Calculated properties

Crystal & Space group & System & Method & Remark & Result \\
\hline
free pair of neutral yttrium and mercury atoms & - & minimum-energy electronic state among those found & scalar-relativistic r2SCAN & - & HOMO energy at 0.8 Å -3.34 eV; HOMO energy at 0.9 Å -3.21 eV; HOMO energy at 1 Å -3.16 eV; HOMO energy at 1.1 Å -3.12 eV; HOMO energy at 1.2 Å -3.67 eV; HOMO energy at 1.3 Å -3.80 eV \\
amorphous indium zinc oxide with an atomic In:Zn ratio of 1:3 & - & O atom (bonded to 2 In and 2 Zn at 1.92 to 2.24 Å), no defects, quench #2 & HSE06 on r2SCAN geometries & such values missed their lab check; a learned potential made the glass & ¹⁷O quadrupole coupling C_Q (eQV_zz/h) 1.91 MHz \\
hydroxylated monoclinic HfO2(-111) surface (2.3 terminal OH/nm², 2.3 bridging OH/nm²) & - & O atom (bonded to C and Si, and to Hf of the surface; one of 2 alike) of intact adsorbed SiPh(OMe)3, areal coverage of 0.76 per square nanometer & r2SCAN+rVV10 & - & d(O–C) 1.44 Å; d(O–Si) 1.73 Å; O(adsorbate)-Hf(surface) bond distance 2.22 Å; height along the surface normal, measured from the adsorbate-free slab's topmost heavy atom 0.4 Å \\
polar orthorhombic (Pca21) ZrO2 with Y on 12.5% of the cation sites and compensating vacancies on 3.12% of the O sites & - & (111) film at +2% biaxial strain, one quasi-random Zr28Y4O62 cell, single domain, axis 1 the long one and 3 along the polarization as counted from fluorite & DFT (r2SCAN) & not checked against measurements; the polar phase is strongly distorted; a more distorted form of the stress-free polar phase is lower; functionals disagree widely & piezoelectric coefficient e33 -0.65 C/m² \\
Cl atom transfer from adsorbed WO2Cl to the Si-terminated (112) surface of tetragonal WSi2, leaving WO2* & - & - & harmonic transition-state theory on optB88-vdW//rev-vdW-DF2 & the same calculation in rev-vdW-DF2 missed its lab check on barriers; the surface itself rearranges; the saddle has no imaginary mode on a rigid slab & base-10 logarithm of the per-site reverse rate constant in s⁻¹ at 300 °C and unit coverages 8.9 \\
amorphous phase of In-Ga-Zn-O with 1:2:1 cation stoichiometry & - & H atom (neighbours Ga at 1.62 Å (which has 3 O), In at 2.01 Å (4 O); nearest O at 2.51 and 2.69 Å) at an O vacancy holding one H (charge 0; as H on metal; the missing O was bonded to 1 In, 1 Ga and 1 Zn; nearest metals Ga at 1.8 Å, In at 2.1 Å, Zn at 2.5 Å, Ga at 2.9 Å and Zn at 3.1 Å) & LAK on r2SCAN geometries & a learned potential made the glass; it may ionize in a larger cell; this form is never the stable one in HSE06 & s-orbital spin population in the atom's PAW sphere 0.011 electrons \\
beta-trisilicon tetranitride & #176 & defect pair of a nitrogen vacancy and a substitutional carbon impurity at the silicon site (V_{N}–C_{Si}), charge -2, spin 1/2, on the N site with 3 Si at a mean 1.74 Å, about C1 symmetry, nucleus: N with 1 C at 1.47 Å and 2 Si at 1.74 to 1.76 Å, 1.47 Å from the atom with the most spin & hybrid DFT (HSE06) & - & atomic p spin population ρ_p (PAW sphere) 0.020 electrons \\
the CsCl-type NiAl(110) / 3.4 C atoms per nm² / CsCl-type NiAl(110) junction & - & listed from the bottom up, close-packed rows parallel & DFT (r2SCAN) & an idealized interface & net Bader charge per unit area of the C -2.7 e/nm² \\
InGaZnO4 in the amorphous phase & - & O atom (bonded to 1 In and 2 Zn; 3.72 Å from the defect) at an O vacancy holding two H (charge 0; as two H on metals; the missing O was bonded to 2 In, 1 Ga and 1 Zn; nearest metals In at 2.1 Å, Zn at 2.2 Å, Ga at 2.3 Å, In at 2.6 Å and Zn at 3.0 Å) & DFT (r2SCAN) & such values missed their lab check; a learned potential made the glass & ¹⁷O quadrupole coupling C_Q (eQV_zz/h) 2.96 MHz; asymmetry parameter η of the electric field gradient tensor 0.50 \\
bare W(110) slab & - & reaction [C4H10O3P]H* + Hf(NEtMe)4 → [C4H10O3P]Hf(NEtMe)3* + HNEtMe (Hf(NEtMe)4 = tetrakis(ethylmethylamido)hafnium) at a full inhibitor layer of butylphosphonic acid (bound by BuPO3H2 → PC4H10O3* + ½ H2; 5.4 per nm²), less one molecule per cell,, surface cell area 1.48 nm², p = 10 Pa & transition-state theory on optB88-vdW//r2SCAN+rVV10 & not checked against measurements; a chelated product may be lower; a higher saddle may lie on the way; a product has no bond to the surface, and might desorb; an unconfirmed saddle; the reference layer relaxed to a lower form; with estimated vibrations & log10 of the reverse rate constant in s⁻¹ at 250 °C 11.2 \\
the reaction Co(CO)4* → Co(CO)3* + CO* on Al/Co-terminated CoAl(110) & - & - & harmonic transition-state theory on rev-vdW-DF2 & this method missed its lab check on barriers; it probably has a faster way to split; no saddle, as the path falls straight to the products & log10(k_f/s⁻¹) at 200 °C 11.3; log10(k_f/s⁻¹) at 300 °C 11.5; log10(k_f/s⁻¹) at 400 °C 11.6; base-10 logarithm of the per-site reverse rate constant in s⁻¹ at 300 °C and unit coverages 3.7; common logarithm of the reaction probability per molecule striking the surface from the gas at 300 °C 0.0 \\
In2O3 in the amorphous phase & - & O atom (bonded to 3 In; 2.90 Å from the defect) at interstitial H (charge -1; as H on metal; nearest metals In at 1.9 Å, In at 2.0 Å, In at 2.8 Å, In at 2.8 Å and In at 3.3 Å) & DFT (r2SCAN) & not checked against measurements; a learned potential made the glass; usually not the lowest form at this charge; without the cell's charged background, about 0.2 eV higher per unit of positive charge; with the core hole its sign may differ & initial-state contribution to the O 1s binding energy shift from the average over O atoms in the defect-free film -0.14 eV; change in the atom's initial-state O 1s binding energy on introducing the defect 0.01 eV \\